DFT results

Compound	Space group	Functional	Calculated bandgap [eV]
KUF6	R-3	N12	1.09